Simulation summary

compound, space group, case, method, remark, result
Si surface vacancy on C11b MoSi2(103) with Mo/Si termination, -, ideal bulk termination, RPBE + transition-state theory with r2SCAN vibrations, the same calculation in r2SCAN missed its lab check on pure metals' adatoms; this ideal face wouldn't be stable in equilibrium, log10 of the defect diffusion coefficient in cm²/s at 300 °C perpendicular to [010] -15.7
lutetium monosilicide, "Cmcm, orthorhombic", interstitial Lu (Lu_i), PBEsol + transition-state theory with r2SCAN vibrations, the same calculation in r2SCAN missed its lab check on diffusion in compounds; its lowest form is Lu on Si's site plus Si interstitial, "log10 Dd ∥ a (defect diffusivity in cm²/s, T = 300 °C) -11.4"